{"compound": "trigonal ZnWF₆", "space_group": "P312, trigonal", "method": "MACE-MPA-0 (machine-learned potential)", "shear modulus (VRH average) [GPa]": 19.74, "Hill-averaged Young's modulus [GPa]": 51.64, "second-order elastic constant C11 [GPa]": 63.06, "second-order elastic constant C12 [GPa]": 29.76, "second-order elastic constant C13 [GPa]": 36.01, "second-order elastic constant C33 [GPa]": 78.03}
{"compound": "orthorhombic Ag₂HgSnS₂Se₂", "space_group": "Fmm2, orthorhombic", "method": "PET-OMAD-S (machine-learned potential)", "shear modulus (VRH average) [GPa]": 14.00, "Hill-averaged Young's modulus [GPa]": 38.67, "VRH Poisson's ratio": 0.381, "speed of sound (longitudinal, polycrystalline) [km/s]": 3.443, "v_t (polycrystal) [km/s]": 1.509, "Debye temperature (elastic) [K]": 172.2}
{"compound": "tetragonal Cs₂K₂OCl₂", "space_group": "I4/mmm, tetragonal", "method": "SevenNet-l3i5 (machine-learned potential)", "shear modulus (VRH average) [GPa]": 9.45, "Hill-averaged Young's modulus [GPa]": 24.06, "second-order elastic constant C11 [GPa]": 32.83, "second-order elastic constant C12 [GPa]": 12.02, "second-order elastic constant C13 [GPa]": 9.41, "second-order elastic constant C33 [GPa]": 31.51}
{"compound": "Sc6AsP2Se3", "space_group": "C2/m", "method": "PET-MAD-S 1.6 (machine-learned potential)", "shear modulus (VRH average) [GPa]": 54.77, "Hill-averaged Young's modulus [GPa]": 135.7, "ω_max(Γ) of the simulation cell [cm-1]": 287.0, "energy of mixing ΔE_mix (reference states: Sc₂AsSe and Sc₂PSe, both in space group P4/mmm) [meV atom⁻¹]": -1.271, "VRH Poisson's ratio": 0.239, "speed of sound (longitudinal, polycrystalline) [km/s]": 5.960}
{"compound": "trigonal Ge₃Si₂C", "space_group": "P3m1, trigonal", "method": "SevenNet-0 (machine-learned potential)", "shear modulus (VRH average) [GPa]": 31.20, "Hill-averaged Young's modulus [GPa]": 83.01, "second-order elastic constant C11 [GPa]": 109.6, "second-order elastic constant C12 [GPa]": 59.15, "second-order elastic constant C13 [GPa]": 60.75, "second-order elastic constant C33 [GPa]": 167.1}
{"compound": "triclinic MoN₂F₄", "space_group": "P-1, triclinic", "method": "rVV10", "shear modulus (VRH average) [GPa]": 7.65, "Hill-averaged Young's modulus [GPa]": 20.02, "largest atomic spin magnetic moment [Bohr magnetons]": 1.197, "VRH Poisson's ratio": 0.308}
{"compound": "magnesium metagermanate ilmenite", "method": "r²SCAN", "shear modulus (VRH average) [GPa]": 110.3, "Hill-averaged Young's modulus [GPa]": 277.4, "second-order elastic constant C11 [GPa]": 386.9, "second-order elastic constant C12 [GPa]": 144.8, "second-order elastic constant C13 [GPa]": 89.02, "second-order elastic constant C33 [GPa]": 318.4}
{"compound": "orthorhombic Ag₃VS₂Te₂", "space_group": "Cmm2, orthorhombic", "method": "PET-MAD-S 1.6 (machine-learned potential)", "shear modulus (VRH average) [GPa]": 8.67, "Hill-averaged Young's modulus [GPa]": 22.85, "VRH Poisson's ratio": 0.317, "speed of sound (longitudinal, polycrystalline) [km/s]": 2.598, "v_t (polycrystal) [km/s]": 1.344, "Debye temperature (elastic) [K]": 144.2}
{"compound": "tetragonal CaCdMgSi₂", "space_group": "I-4m2, tetragonal", "method": "PET-MAD-S 1.6 (machine-learned potential)", "shear modulus (VRH average) [GPa]": 34.41, "Hill-averaged Young's modulus [GPa]": 86.54, "second-order elastic constant C11 [GPa]": 121.9, "second-order elastic constant C12 [GPa]": 15.22, "second-order elastic constant C13 [GPa]": 35.30, "second-order elastic constant C33 [GPa]": 121.0}
{"compound": "rhombohedral HgGeF₆", "space_group": "R-3, rhombohedral", "method": "PBEsol", "shear modulus (VRH average) [GPa]": 11.99, "Hill-averaged Young's modulus [GPa]": 30.38, "second-order elastic constant C11 [GPa]": 34.63, "second-order elastic constant C12 [GPa]": 5.86, "second-order elastic constant C13 [GPa]": 19.78}
{"compound": "hexagonal FrLuS₂", "space_group": "P6₃/mmc, hexagonal", "method": "PET-MAD-S 1.6+D3(BJ) (machine-learned potential)", "shear modulus (VRH average) [GPa]": 25.97, "Hill-averaged Young's modulus [GPa]": 65.72, "second-order elastic constant C11 [GPa]": 85.74, "second-order elastic constant C12 [GPa]": 27.71, "second-order elastic constant C13 [GPa]": 21.24, "second-order elastic constant C33 [GPa]": 109.1}
{"compound": "hexagonal YTlSe₂", "space_group": "P6₃/mmc, hexagonal", "method": "PET-OMat-S (machine-learned potential)", "shear modulus (VRH average) [GPa]": 20.33, "Hill-averaged Young's modulus [GPa]": 51.81, "second-order elastic constant C11 [GPa]": 66.46, "second-order elastic constant C12 [GPa]": 23.60, "second-order elastic constant C13 [GPa]": 23.95, "second-order elastic constant C33 [GPa]": 67.91}
{"compound": "WVPd4", "space_group": "P4/mmm", "method": "PET-OMAD-S (machine-learned potential)", "shear modulus (VRH average) [GPa]": 87.03, "Hill-averaged Young's modulus [GPa]": 229.3, "second-order elastic constant C11 [GPa]": 361.0, "second-order elastic constant C12 [GPa]": 106.1, "second-order elastic constant C13 [GPa]": 162.4, "second-order elastic constant C33 [GPa]": 302.2}
{"compound": "monoclinic CuAlGaS₃Br", "space_group": "Cm, monoclinic", "method": "PET-MAD-S 1.6 (machine-learned potential)", "shear modulus (VRH average) [GPa]": 25.31, "Hill-averaged Young's modulus [GPa]": 64.18, "ω_max(Γ) of the simulation cell [cm-1]": 446.9, "energy of mixing ΔE_mix (reference states: CuGa₂S₃Br and CuAl₂S₃Br, both in space group Cm) [meV atom⁻¹]": -2.518, "VRH Poisson's ratio": 0.268, "speed of sound (longitudinal, polycrystalline) [km/s]": 4.640}
{"compound": "rhombohedral K₃RbCdAs₂", "space_group": "R3m, rhombohedral", "method": "SevenNet-0 (machine-learned potential)", "shear modulus (VRH average) [GPa]": 6.16, "Hill-averaged Young's modulus [GPa]": 15.83, "second-order elastic constant C11 [GPa]": 21.44, "second-order elastic constant C12 [GPa]": 8.07, "second-order elastic constant C13 [GPa]": 7.37, "second-order elastic constant C33 [GPa]": 22.31}
{"compound": "monoclinic Ga₂AlB₂N₅", "space_group": "Cm, monoclinic", "method": "PBEsol", "shear modulus (VRH average) [GPa]": 140.3, "Hill-averaged Young's modulus [GPa]": 350.4, "VRH Poisson's ratio": 0.249, "Vickers hardness predicted by an empirical model [GPa]": 21.18, "speed of sound (longitudinal, polycrystalline) [km/s]": 9.277}
{"compound": "tetragonal NaLiSeO₄", "space_group": "I-4, tetragonal", "method": "MACE-MPA-0 (machine-learned potential)", "shear modulus (VRH average) [GPa]": 10.36, "Hill-averaged Young's modulus [GPa]": 28.09, "second-order elastic constant C11 [GPa]": 53.53, "second-order elastic constant C12 [GPa]": 26.74, "second-order elastic constant C13 [GPa]": 27.17, "second-order elastic constant C33 [GPa]": 33.48}
{"compound": "tetragonal AgAsN₂", "space_group": "I-42d, tetragonal", "method": "optB88-vdW", "shear modulus (VRH average) [GPa]": 39.84, "Hill-averaged Young's modulus [GPa]": 107.5, "second-order elastic constant C11 [GPa]": 170.3, "second-order elastic constant C12 [GPa]": 97.37, "second-order elastic constant C13 [GPa]": 99.79, "second-order elastic constant C33 [GPa]": 138.5}
{"compound": "monoclinic BaSr₃Mg₂P₄", "space_group": "Cm, monoclinic", "method": "PET-OMAD-S (machine-learned potential)", "shear modulus (VRH average) [GPa]": 26.11, "Hill-averaged Young's modulus [GPa]": 64.95, "ω_max(Γ) of the simulation cell [cm-1]": 314.4, "VRH Poisson's ratio": 0.244, "speed of sound (longitudinal, polycrystalline) [km/s]": 4.688, "v_t (polycrystal) [km/s]": 2.728}
{"compound": "orthorhombic BaCaCu₄In₂", "space_group": "Pmm2, orthorhombic", "method": "SevenNet-l3i5 (machine-learned potential)", "shear modulus (VRH average) [GPa]": 10.80, "Hill-averaged Young's modulus [GPa]": 29.89, "ω_max(Γ) of the simulation cell [cm-1]": 179.1, "energy of mixing ΔE_mix (reference states: CaCu₂In and BaCu₂In, both in space group Pmma) [meV atom⁻¹]": 23.42, "VRH Poisson's ratio": 0.384, "speed of sound (longitudinal, polycrystalline) [km/s]": 3.022}
{"compound": "cubic HfOsIrAl", "space_group": "F-43m, cubic", "method": "PBEsol", "shear modulus (VRH average) [GPa]": 129.4, "Hill-averaged Young's modulus [GPa]": 329.7, "second-order elastic constant C11 [GPa]": 410.4, "second-order elastic constant C12 [GPa]": 158.9, "second-order elastic constant C44 [GPa]": 131.9}
{"compound": "hexagonal Cd₆SeS₅", "space_group": "P-62m, hexagonal", "method": "LDA", "shear modulus (VRH average) [GPa]": 19.04, "Hill-averaged Young's modulus [GPa]": 53.54, "second-order elastic constant C11 [GPa]": 120.8, "second-order elastic constant C12 [GPa]": 79.06, "second-order elastic constant C13 [GPa]": 72.90}
{"compound": "hexagonal LuPdSi", "space_group": "P6₃/mmc, hexagonal", "method": "N12", "shear modulus (VRH average) [GPa]": 66.46, "Hill-averaged Young's modulus [GPa]": 170.5, "second-order elastic constant C11 [GPa]": 262.4, "second-order elastic constant C12 [GPa]": 112.3, "second-order elastic constant C13 [GPa]": 90.41, "second-order elastic constant C33 [GPa]": 139.6}
{"compound": "NaBaSeF", "space_group": "P4/nmm", "method": "N12", "shear modulus (VRH average) [GPa]": 19.75, "Hill-averaged Young's modulus [GPa]": 50.44, "second-order elastic constant C11 [GPa]": 74.50, "second-order elastic constant C12 [GPa]": 15.35, "second-order elastic constant C13 [GPa]": 27.31}
{"compound": "NaCd2InSe2S2", "space_group": "Fmm2", "method": "PET-MAD-S 1.6 (machine-learned potential)", "shear modulus (VRH average) [GPa]": 12.01, "Hill-averaged Young's modulus [GPa]": 32.95, "ω_max(Γ) of the simulation cell [cm-1]": 302.4, "energy of mixing ΔE_mix (reference states: NaCd₂InS₄ and NaCd₂InSe₄, both in space group I-42m) [meV atom⁻¹]": 2.026, "VRH Poisson's ratio": 0.371, "speed of sound (longitudinal, polycrystalline) [km/s]": 3.656}
{"compound": "cubic Mo₃Rh", "space_group": "Pm-3n, cubic", "method": "SevenNet-0 (machine-learned potential)", "shear modulus (VRH average) [GPa]": 71.50, "Hill-averaged Young's modulus [GPa]": 197.7, "second-order elastic constant C11 [GPa]": 453.3, "second-order elastic constant C12 [GPa]": 193.7, "second-order elastic constant C44 [GPa]": 46.87, "VRH Poisson's ratio": 0.382}
{"compound": "orthorhombic TiHfGaAl", "space_group": "Pmmm, orthorhombic", "method": "MACE-MPA-0 (machine-learned potential)", "shear modulus (VRH average) [GPa]": 69.35, "Hill-averaged Young's modulus [GPa]": 174.1, "VRH Poisson's ratio": 0.255, "speed of sound (longitudinal, polycrystalline) [km/s]": 5.176, "v_t (polycrystal) [km/s]": 2.969, "Debye temperature (elastic) [K]": 381.5}
{"compound": "tetragonal LaPtSn₂Si", "space_group": "I4mm, tetragonal", "method": "PET-OMat-S (machine-learned potential)", "shear modulus (VRH average) [GPa]": 32.26, "Hill-averaged Young's modulus [GPa]": 85.92, "second-order elastic constant C11 [GPa]": 125.3, "second-order elastic constant C12 [GPa]": 59.59, "second-order elastic constant C13 [GPa]": 67.44, "second-order elastic constant C33 [GPa]": 127.0}
{"compound": "Al4SnSb", "space_group": "P4/mmm", "method": "MACE-MPA-0 (machine-learned potential)", "shear modulus (VRH average) [GPa]": 7.55, "Hill-averaged Young's modulus [GPa]": 21.37, "second-order elastic constant C11 [GPa]": 46.90, "second-order elastic constant C12 [GPa]": 42.19, "second-order elastic constant C13 [GPa]": 35.89, "second-order elastic constant C33 [GPa]": 61.11}
{"compound": "orthorhombic Hg₃Se₂Te", "space_group": "Pmm2, orthorhombic", "method": "Stillinger-Weber (force field)", "shear modulus (VRH average) [GPa]": 16.85, "Hill-averaged Young's modulus [GPa]": 45.25, "VRH Poisson's ratio": 0.343, "speed of sound (longitudinal, polycrystalline) [km/s]": 2.929, "v_t (polycrystal) [km/s]": 1.433, "Debye temperature (elastic) [K]": 154.3}
{"compound": "monoclinic RhNiAl₂", "space_group": "Cm, monoclinic", "method": "MACE-MPA-0 (machine-learned potential)", "shear modulus (VRH average) [GPa]": 75.29, "Hill-averaged Young's modulus [GPa]": 195.6, "VRH Poisson's ratio": 0.299, "speed of sound (longitudinal, polycrystalline) [km/s]": 6.208, "v_t (polycrystal) [km/s]": 3.326, "Debye temperature (elastic) [K]": 468.6}
{"compound": "monoclinic TaTi₃CN", "space_group": "Cm, monoclinic", "method": "PET-OMat-S (machine-learned potential)", "shear modulus (VRH average) [GPa]": 40.24, "Hill-averaged Young's modulus [GPa]": 111.6, "VRH Poisson's ratio": 0.387, "speed of sound (longitudinal, polycrystalline) [km/s]": 5.437, "v_t (polycrystal) [km/s]": 2.333, "Debye temperature (elastic) [K]": 332.8}